- ordered Mg<sub>0.2</sub>Zn<sub>0.8</sub>Sc [P4/mmm], tantalum-on-scandium substitution (site 3 of 3), substituted fraction x = 1/20: r²SCAN energy of substitution 1.5 eV
- Cr3Si4 [I4/mmm], (110) surface, 10.7 Å film: r²SCAN workfunction 4.4 eV
- Ba2AgAuSb2 [P-6m2], Ge substituting for Sb (next to 3 Ag), 1 in 8: PET-OMat-S (machine-learned potential) energy of substitution 1.2 eV
- Al<sub>4</sub>AsInSb<sub>4</sub> [R3m]: SevenNet-l3i5 (machine-learned potential) formation energy per atom -0.2 eV/atom
- PbPo<sub>2</sub>Sn(11-20) slab [R-3m], slab thickness = 6.9 Å: HSE computed E<sub>g</sub> 0.0 eV
- NiCu3Al6 [P3m1], (11-20) surface, 6.1 Å film: r²SCAN avg. NN distance r<sub>NN</sub> 2.429 Å, separation of the film's two opposite outermost atomic planes 4.372 Å, minimum nearest-neighbour distance 2.344 Å
- Ta<sub>4</sub>W<sub>5</sub>(101) slab [I4/mmm], slab thickness = 6.1 Å: HSE workfunction 4.1 eV
- PuSb2 [Cmce]: HSEsol N(E) within ~0.4 eV of E<sub>F</sub> 0.312 states/eV per atom, spin polarisation in the vicinity of the Fermi level 1.87 %, largest single-site spin moment (m<sub>max</sub>) 4.857 μB